Simulation summary

r²SCAN+rVV10 predicts that FeNb2S4 (space group Pc) has an energy relative to competing phases of 37 meV atom⁻¹.

r²SCAN+rVV10 predicts that RbCuSb₂Te₄ (space group Cmcm, no. 63) has an energy relative to competing phases of 36 meV atom⁻¹.